First-principles data

| Crystal | Symmetry | Case | Functional | Total magnetic moment per atom [μ_B/atom] |
|---|---|---|---|---|
| Al3W2V | P4/mmm | on the lattice of Ta3W2V | DFT-HSE06 | 0.63 |